Formula & Space group & Theory & Total magnetic moment per atom [μB/atom] \\
\hline
FePd6In & P4/mmm, no. 123 & PW91 & 0.53 \\